According to r²SCAN+rVV10, the etch step (*O)3Si(OCH3) + HCl(g) → (*O)3SiCl + CH3OH(g) (HCl replacing OCH3) on α-cristobalite SiO2(101) with 4.9 OCH3 per 100 Å² (lateral cell size: 1.63 nm²) (remark: so low a frequency is only rough) has a lower bound for the imaginary wavenumber at the transition state of 60 cm⁻¹.